Computed values

compound, symmetry, case, functional, remark, result
SnTiPtSe6, R3, -, r²SCAN+D3(BJ), doubtful: the cell and its end members may not have kept one structure, energy of mixing from SnPt2Se6 and SnTi2Se6 in the R-3 structure 42.98 meV/atom
ordered ZnS0.75Se0.25, P-4m2, -, PBEsol, -, lowest optical phonon at the zone centre (negative if imaginary) 65.48 cm⁻¹; mean electronic relative permittivity 6.414; long-wavelength refractive index (mean over directions) 2.533; birefringence (extraordinary less ordinary index) -0.006
SrLuAgS3, Cmcm, -, PBEsol, -, computed band gap 1.60 eV
EuFCl, P4/nmm, -, r2SCAN, -, computed band gap 1.07 eV
MgVO3, Cmcm, -0.8% isotropic strain within the (100) plane, r2SCAN, without LO-TO splitting, highest zone-center phonon frequency 1008 cm⁻¹
FeAs2, Pnnm, at 4 GPa, PET-OMAD-S (machine-learned potential), -, bulk modulus 161 GPa
Cu2TeI6, R-3, -, HSE06+D3(BJ), -, formation energy -0.47 eV per atom
TaRuIrCo, Pmmm, -, PBEsol, -, lowest optical phonon at the zone centre (negative if imaginary) 125.1 cm⁻¹; electron-phonon coupling constant λ 0.370; electrons' mean free path at 300 K 7.368 nm